Simulation summary

According to PBE, CaAg$_2$GeO$_4$ (space group I-42m) (+2.4% [100] uniaxial strain, lateral dimensions fixed) has a calculated band gap of 0.44 eV.
According to PBEsol, an ultrathin sheet of cadmium(II) iodide (strained +1% along both in-plane axes) has a calculated band gap of 2.47 eV.